Calculated properties

Ni2Sn3 (#194), neutral vacancy on the Ni sublattice, 30-atom cell by PBEsol => electronic DOS in a window of about ±0.4 eV centered on the Fermi energy 0.375 states/eV per atom
Ni7Sn (#187) by HSE06 => electronic DOS in a window of about ±0.4 eV centered on the Fermi energy 0.322 states/eV per atom, electron spin polarization in an energy window around EF -21.07 %, largest single-site spin moment (m_max) 0.978 μB
Zr2Co6B (#225) by r2SCAN+rVV10 => electronic DOS in a window of about ±0.4 eV centered on the Fermi energy 0.392 states/eV per atom, electron spin polarization in an energy window around EF -54.22 %, largest single-site spin moment (m_max) 0.724 μB
B20 PtAl (#198), Cr incorporated on the Al sublattice, 1 in 16 by r²SCAN => electronic DOS in a window of about ±0.4 eV centered on the Fermi energy 0.257 states/eV per atom, electron spin polarization in an energy window around EF 25.87 %, cell spin magnetic moment 2.933 μB, largest single-site spin moment (m_max) 3.281 μB
La2CuZn4Ga3 (P-4m2) by PBEsol => electronic DOS in a window of about ±0.4 eV centered on the Fermi energy 0.467 states/eV per atom
Sc2PBi (#166) by r²SCAN => electronic DOS in a window of about ±0.4 eV centered on the Fermi energy 0.330 states/eV per atom
HfZr6N7 (#139) by TM => electronic DOS in a window of about ±0.4 eV centered on the Fermi energy 0.325 states/eV per atom
Sr2Mg3GaSn4 (P-4m2), neutral Ga-on-Sn antisite (site 2 of 3), 30-atom cell by LAK (remark: doubtful) => electronic DOS in a window of about ±0.4 eV centered on the Fermi energy 0.267 states/eV per atom
GaB4P5 (R3m), neutral Li interstitial, 30-atom cell by r²SCAN => electronic DOS in a window of about ±0.4 eV centered on the Fermi energy 0.133 states/eV per atom
AuCu3 (#47) by vdW-DF2 => electronic DOS in a window of about ±0.4 eV centered on the Fermi energy 0.285 states/eV per atom
HfSnS2Te2 (P3m1), neutral Sn-on-Hf antisite, 24-atom cell by r2SCAN+D3(BJ) => electronic DOS in a window of about ±0.4 eV centered on the Fermi energy 0.239 states/eV per atom
GdCoC (P42/mmc), Y substituting for Gd, 25% Y by r²SCAN => electronic DOS in a window of about ±0.4 eV centered on the Fermi energy 0.472 states/eV per atom, electron spin polarization in an energy window around EF -27.50 %, cell spin magnetic moment 25.12 μB, largest single-site spin moment (m_max) 6.959 μB